Calculated properties

With RPBE ΔSCF on r2SCAN+rVV10 geometries, we obtain for a surface Ti atom (bonded to 3 N and 3 F; 1.3 Å below the surface's top heavy atom; one of 12 alike) of TiN(111), with a full layer of F in the places of the next N (remark: its lab check passed, but had no case like this; an idealized termination) a ΔBE(Ti 2p3/2) vs. the substrate peak of -0.18 eV. Calculations on a surface Ti atom (bonded to 8 Si, and to Cl of the adsorbate; level with the adsorbate-free surface's top heavy atom) beside intact adsorbed SiMe3Cl on clean C54-TiSi2(001) (adsorbed at a surface density of 0.64 × 10¹⁴ per cm²) with r2SCAN ΔSCF on r2SCAN+rVV10 geometries (remark: its lab check passed, but had no case like this; the thin slab distorts; the surface is metastable, as it has a lower form; at best metastable, as a reacted form is lower) yield a ΔBE(Ti 2p3/2) vs. the substrate peak of 0.56 eV, an initial-state component of the Ti 2p3/2 binding energy shift with respect to the substrate line of 0.94 eV and a final-state contribution to the Ti 2p3/2 core-level shift relative to the substrate peak of -0.38 eV.